Computed values

Y$_2$CoZnC [P4/mmm] / PBEsol (remark: without LO-TO splitting) / maximum zone-center phonon frequency (no LO-TO splitting): 799 cm-1
half-Heusler TaIrGe / WC / hole effective mass (harmonic mean over directions): 0.661 m_e
Pt2CuAl [P4/mmm] / AM05 / formation energy from the elements: -0.71 eV atom⁻¹
CaTlSbBr$_2$Cl$_4$ [C2], ε_[001] = +3%, uniaxial / MACE-MPA-0 (machine-learned potential) / strain energy per atom: 1.003 meV/atom / uniaxial stress (tension positive): 0.296 GPa